Calculated properties

formula; functional; remark; segregation energy from its most stable site in bulk Mo (negative if bound) [eV]
N migration along the Σ9 (114)[1-10] symmetric tilt GB of bcc Mo; RPBE; the same calculation in r2SCAN missed its lab check; -2.03